Relaxed structures from a DFT study of amorphous Ru54W36C10; melt-quenched

They can include metastable forms, forms that only their symmetry keeps from distorting, and reference structures, such as a clean host or a free molecule. Many lattices were held, and may come from another functional. Learned potentials proposed many of the starting structures, and made any amorphous part.

A cell of the glass (14 C, 76 Ru and 50 W atoms), relaxed in PBEsol with its volume free:
140
Lattice="12.4335 0 0 0 12.4335 0 0 0 12.4335" pbc="T T T"
W 4.293 2.183 0.314
W 5.829 12.251 0.269
Ru 1.741 10.461 0.355
C 12.103 7.174 0.487
C 7.34 4.083 0.615
C 8.31 1.201 0.735
Ru 8.899 9.028 0.802
Ru 4.417 10.197 0.853
Ru 3.641 7.686 1.15
Ru 6.108 8.098 1.206
W 3.828 4.601 1.303
Ru 8.774 11.694 1.333
Ru 11.823 5.286 1.371
Ru 3.247 0.034 1.451
W 7.771 5.886 1.52
W 11.853 2.733 1.627
W 0.556 0.102 1.748
W 8.947 2.994 1.669
W 11.057 10.47 1.686
Ru 1.704 5.758 1.766
Ru 0.454 8.404 2.05
Ru 2.041 2.648 2.146
W 10.335 7.334 2.14
W 6.781 10.397 2.078
C 0.708 10.409 2.162
Ru 6.931 1.001 2.342
W 6.081 3.758 2.258
Ru 10.534 0.751 2.558
C 9.499 9.345 2.748
Ru 5.246 6.228 2.814
Ru 2.603 10.221 2.944
Ru 4.433 1.947 3.076
W 10.129 4.811 3.221
Ru 4.944 11.687 3.199
C 8.704 6.356 3.251
W 7.79 8.213 3.294
C 7.914 11.935 3.31
W 4.861 8.972 3.392
W 2.727 7.25 3.529
Ru 12.28 6.567 3.748
W 0.537 4.152 3.801
Ru 3.177 4.633 3.776
W 2.573 0.205 3.928
Ru 0.265 1.441 3.947
Ru 9.744 11.084 3.915
W 7.597 2.988 4.137
Ru 11.017 8.878 4.131
W 0.116 11.108 4.114
W 10.397 2.563 4.429
W 7.009 5.588 4.559
Ru 7.155 10.751 4.715
Ru 5.99 0.943 4.813
Ru 8.553 0.705 4.879
Ru 1.008 8.725 4.901
Ru 2.354 2.575 4.985
Ru 9.55 6.712 5.01
Ru 5.04 3.277 5.31
Ru 4.659 6.021 5.389
Ru 6.284 8.189 5.423
Ru 1.545 6.046 5.636
Ru 4.793 10.567 5.593
Ru 11.08 0.335 5.663
W 8.891 9.167 5.652
Ru 2.373 10.683 5.725
W 3.56 8.329 5.844
Ru 8.9 4.32 5.878
Ru 11.408 4.989 5.871
Ru 1.168 0.384 6.126
Ru 3.856 0.805 6.159
W 12.41 2.775 6.286
W 11.453 7.65 6.403
Ru 11.556 10.299 6.482
Ru 7.125 2.429 6.748
C 8.001 0.595 6.786
W 3.159 4.186 6.808
W 8.13 6.763 7.093
Ru 9.183 11.432 7.14
Ru 6.216 4.812 7.206
W 9.734 1.926 7.269
W 5.96 12.177 7.257
W 1.255 8.638 7.447
Ru 6.765 9.786 7.353
Ru 3.055 6.508 7.696
W 5.393 7.381 7.812
W 0.331 5.867 7.913
W 2.024 2.082 7.966
W 4.894 2.449 8.043
Ru 3.792 9.888 8.042
Ru 1.36 11.091 7.965
Ru 12.06 0.891 8.094
W 9.541 8.897 8.075
Ru 8.691 4.157 8.3
Ru 3.702 0.064 8.65
W 11.345 3.682 8.756
W 7.74 0.826 8.888
W 10.032 6.178 8.929
W 11.418 10.554 9.021
C 3.863 8.067 9.053
Ru 11.864 7.951 9.264
Ru 1.783 4.517 9.392
W 4.387 4.721 9.448
W 6.997 5.918 9.54
Ru 7.066 8.534 9.487
Ru 8.325 10.737 9.477
C 2.732 10.894 9.617
Ru 10.185 0.129 9.665
Ru 6.737 3.319 9.674
Ru 5.705 11.001 9.683
W 2.008 7.373 9.767
W 1.27 0.162 9.973
Ru 9.341 2.501 10.116
Ru 3.224 2.277 10.23
Ru 5.57 1.076 10.323
Ru 1.046 9.801 10.366
C 0.073 3.855 10.507
C 8.848 6.501 10.544
Ru 9.479 8.502 10.534
Ru 12.02 1.871 10.616
Ru 5.01 7.193 10.664
C 5.65 9.199 10.723
W 3.574 9.408 10.911
W 12.405 5.928 11.021
Ru 7.994 0.207 11.314
W 3.565 12.08 11.335
W 8.486 4.556 11.423
C 3.758 3.861 11.507
W 2.992 5.86 11.629
Ru 9.823 10.831 11.614
Ru 5.727 4.776 11.797
Ru 7.45 7.218 11.802
Ru 12.142 11.704 11.752
Ru 10.869 3.806 11.946
Ru 6.973 10.095 11.857
Ru 11.587 8.923 12.007
W 1.463 3.694 12.056
Ru 10.122 6.511 12.144
Ru 1.534 7.875 12.211
W 10.296 1.082 12.322
Ru 1.565 1.229 12.257
Ru 6.822 2.314 12.266

A cell of the glass (14 C, 76 Ru and 50 W atoms), relaxed in PBEsol with its volume free:
140
Lattice="12.4144 0 0 0 12.4144 0 0 0 12.4144" pbc="T T T"
Ru 3.908 0.58 0.011
W 8.416 2.912 0.047
W 5.752 2.469 0.244
Ru 6.769 5.014 0.259
W 6.107 9.366 0.402
Ru 12.004 8.842 0.577
W 9.103 0.295 0.701
Ru 9.496 9.049 0.714
Ru 6.363 12.274 0.811
Ru 0.333 6.066 0.875
C 2.811 11.63 1.006
Ru 0.297 2.772 1.128
W 3.033 3.056 1.104
C 10.735 5.809 1.182
Ru 2.99 5.874 1.256
C 1.458 4.467 1.417
Ru 9.01 4.937 1.525
Ru 7.862 7.293 1.601
W 1.264 10.37 1.552
W 11.866 0.407 1.734
W 5.368 6.762 1.692
Ru 3.64 8.57 1.984
Ru 8.134 10.774 1.999
C 6.146 10.729 2.083
W 2.132 0.737 2.306
C 7.006 5.278 2.296
Ru 4.716 1.481 2.39
W 7.386 1.713 2.44
W 10.1 2.521 2.38
Ru 10.887 7.417 2.368
W 10.779 10.543 2.411
W 1.372 7.58 2.618
W 4.197 11.087 2.572
W 5.035 4.204 2.651
Ru 11.347 4.648 2.748
Ru 9.351 0.171 3.33
W 6.343 8.978 3.264
Ru 1.452 5.056 3.428
Ru 9.068 8.866 3.393
Ru 7.725 3.827 3.521
C 11.231 1.062 3.575
Ru 6.424 12.075 3.721
Ru 0.002 9.294 3.779
Ru 2.989 2.758 3.914
Ru 9.19 6.146 3.93
Ru 3.691 6.571 3.865
C 4.426 9.388 3.898
W 0.273 2.54 3.993
Ru 6.507 6.4 3.962
C 3.399 4.676 4.092
W 0.221 11.922 4.271
C 1.863 0.929 4.38
W 2.457 9.525 4.385
Ru 5.764 2.208 4.501
Ru 3.875 0.383 4.635
Ru 9.966 3.669 4.98
W 10.799 7.866 4.999
W 11.858 5.329 5.117
Ru 7.96 10.665 5.113
Ru 8.052 1.364 5.253
Ru 1.378 7.305 5.3
Ru 10.494 10.687 5.258
Ru 10.623 1.076 5.43
Ru 4.893 4.457 5.421
Ru 7.739 8.141 5.434
W 5.005 8.13 5.568
Ru 4.593 10.642 5.811
W 2.068 4.444 5.959
Ru 2.131 11.421 6.017
W 7.504 3.841 6.072
W 2.035 1.729 6.316
W 0.187 9.655 6.334
W 6.223 0.016 6.394
W 9.177 6.108 6.428
W 12.093 2.877 6.516
Ru 6.486 6.175 6.528
Ru 3.673 6.315 6.713
Ru 5.321 2.384 6.956
Ru 12.275 0.134 7.097
C 0.28 5.106 7.065
Ru 9.621 8.737 7.145
Ru 2.772 8.969 7.067
W 9.014 12.072 7.115
Ru 9.402 2.457 7.242
Ru 11.655 7.012 7.202
W 6.823 9.826 7.223
Ru 3.848 0.325 7.643
Ru 10.706 4.602 7.96
W 1.591 6.711 8.023
W 5.44 4.65 8.195
Ru 10.967 10.53 8.233
Ru 3.374 3.059 8.323
Ru 4.99 7.799 8.282
C 10.709 0.182 8.353
W 7.286 1.919 8.372
W 7.614 7.553 8.392
W 4.45 10.388 8.549
W 1.631 11.008 8.486
Ru 1.077 3.989 8.612
W 8.165 4.812 8.572
Ru 0.424 8.817 8.777
Ru 6.859 11.838 8.844
Ru 1.561 1.222 8.855
W 11.465 2.132 9.024
Ru 9.983 6.942 9.229
Ru 8.601 9.899 9.224
Ru 3.564 5.823 9.615
Ru 5.134 1.39 9.814
C 1.276 5.666 9.776
Ru 2.904 8.614 9.805
C 4.484 3.744 9.947
Ru 12.062 12.142 9.948
W 9.429 0.022 9.999
Ru 9.285 2.869 9.987
Ru 6.108 9.199 10.135
Ru 11.561 4.974 10.235
Ru 3.127 12.035 10.171
Ru 6.591 3.607 10.377
W 6.239 6.329 10.36
Ru 10.826 9.225 10.565
W 0.29 7.288 10.737
W 3.118 2.406 10.89
Ru 0.643 2.603 10.913
Ru 7.376 0.996 11.021
Ru 8.722 5.243 11.004
Ru 5.535 11.52 10.983
Ru 1.048 10.207 11.067
W 8.259 8.046 11.153
W 1.665 4.779 11.532
Ru 4.413 7.586 11.748
Ru 8.095 10.806 11.693
Ru 10.935 1.452 11.806
W 4.405 4.756 11.833
Ru 10.478 6.851 11.875
W 1.228 0.284 12.053
W 3.52 10.166 12.089
W 11.159 11.15 12.135
W 10.867 3.999 12.308
C 6.531 7.297 12.263
Ru 2 8.064 12.377

A cell of the glass (14 C, 76 Ru and 50 W atoms), relaxed in PBEsol with its volume free:
140
Lattice="12.4287 0 0 0 12.4287 0 0 0 12.4287" pbc="T T T"
Ru 12.156 3.46 0.017
W 3.515 11.631 0.021
W 6.335 7.649 0.186
Ru 8.141 9.546 0.247
Ru 10.5 11.392 0.22
Ru 9.849 1.738 0.251
Ru 8.983 7.029 0.29
C 5.962 5.404 0.46
Ru 4.217 9.137 0.655
W 9.497 4.437 0.862
Ru 3.08 3.75 1.049
W 8.197 12.194 1.077
W 5.655 0.473 1.174
W 12.031 0.848 1.213
Ru 5.645 3.281 1.176
Ru 10.639 8.825 1.229
Ru 1.76 9.731 1.163
Ru 1.14 5.363 1.303
C 11.507 4.87 1.442
Ru 7.362 5.57 1.797
Ru 4.552 5.74 1.916
Ru 8.118 2.556 2.012
W 0.352 7.782 2.035
C 4.011 11.944 2.073
Ru 6.461 10.388 2.238
W 1.781 12.072 2.172
Ru 1.089 2.775 2.329
Ru 10.397 6.543 2.401
Ru 11.923 10.804 2.443
W 3.596 1.618 2.45
W 10.804 2.913 2.65
W 5.384 7.963 2.622
W 8.046 7.98 2.611
W 9.282 10.328 2.605
Ru 2.767 7.612 2.665
W 10.032 0.422 2.826
Ru 3.584 10.146 3.02
Ru 12.149 4.945 3.41
Ru 6.191 1.861 3.499
W 4.525 3.775 3.621
Ru 9.07 4.67 3.576
Ru 2.275 4.979 3.589
Ru 12.345 0.844 3.93
W 5.211 11.996 3.939
W 10.957 8.432 3.985
Ru 1.188 9.672 4.023
W 6.482 5.587 4.145
C 4.066 8.474 4.2
C 6.581 10.283 4.25
W 7.944 12.016 4.255
Ru 8.665 2.184 4.496
W 1.907 2.29 4.622
Ru 2.524 12.158 4.628
Ru 0.894 7.062 4.686
W 3.969 6.467 4.88
Ru 8.428 9.518 4.938
W 10.916 10.83 4.859
Ru 8.596 6.96 5.003
W 6.125 8.223 5.112
Ru 10.941 3.321 5.245
W 10.913 6.002 5.33
W 4.325 1.474 5.591
Ru 0.808 4.596 5.73
W 10.36 0.691 5.767
Ru 6.032 3.587 5.778
W 8.501 4.418 5.946
W 3.514 9.466 5.9
C 4.11 11.585 5.897
Ru 3.285 3.871 5.975
Ru 0.469 11.991 6.036
Ru 6.827 0.987 6.053
W 6.03 10.68 6.27
W 0.643 9.047 6.412
Ru 0.256 2.034 6.526
Ru 10.354 8.541 6.528
Ru 6.592 6.153 6.71
Ru 2.483 6.39 6.869
W 8.679 11.217 6.894
C 7.336 2.761 7.184
Ru 9.293 2.325 7.292
Ru 0.017 6.634 7.268
Ru 7.36 8.683 7.392
Ru 2.49 11.442 7.444
Ru 11.363 10.671 7.519
Ru 10.611 4.624 7.553
W 4.736 7.832 7.59
W 4.509 4.984 7.695
W 9.024 6.69 7.686
W 2.581 1.876 7.829
Ru 4.835 12.412 7.773
W 5.449 2.467 8.148
Ru 1.505 4.297 8.143
Ru 2.331 8.527 8.315
Ru 7.495 0.714 8.516
Ru 10.074 0.129 8.575
Ru 0.482 0.331 8.578
Ru 11.386 2.413 8.712
W 7.891 4.248 8.705
C 11.064 6.385 8.65
Ru 9.244 9.79 8.907
Ru 6.768 10.706 8.935
Ru 11.548 8.511 8.96
C 5.92 8.838 9
W 4.195 10.202 9.085
W 0.978 10.347 9.305
Ru 5.857 6.013 9.513
C 7.921 6.239 9.485
Ru 3.151 6.277 9.494
C 4.036 1.636 9.599
Ru 3.468 3.617 9.727
Ru 12.041 5.026 9.806
W 2.744 0.041 9.999
Ru 1.239 2.413 10.027
Ru 9.185 1.843 10.062
Ru 9.843 6.57 10.191
Ru 0.937 7.134 10.23
W 7.491 8.19 10.239
Ru 11.226 10.986 10.225
W 5.649 0.363 10.323
C 11.755 3.045 10.523
Ru 5.918 3.427 10.472
C 8.013 3.419 10.575
W 8.518 11.741 10.628
Ru 4.729 8.071 10.659
Ru 9.968 4.053 10.948
Ru 11.64 1.001 11.004
Ru 2.598 9.597 11.043
W 10.078 8.913 11.181
Ru 1.802 4.891 11.283
W 7.513 5.301 11.421
W 4.409 5.26 11.551
Ru 5.928 10.449 11.632
Ru 4.134 1.94 11.797
Ru 0.137 8.922 11.781
Ru 0.871 11.547 11.854
C 6.892 12.296 11.898
W 7.335 1.958 11.979
W 11.601 6.367 12.217
W 2.458 7.259 12.324
W 1.786 1.621 12.402
